A surface Ti atom (bonded to 5 N, and to O of the adsorbate; 0.2 Å above the adsorbate-free surface's top heavy atom) beside intact adsorbed acetone on clean TiN(100) (surface coverage 0.86 nm⁻²) was studied in r2SCAN+rVV10, where its length of the shortest titanium–nitrogen bond equals 2.13 angstrom, its maximum Ti–N bond length equals 2.32 angstrom and its Ti–O(ads) bond length equals 1.83 angstrom.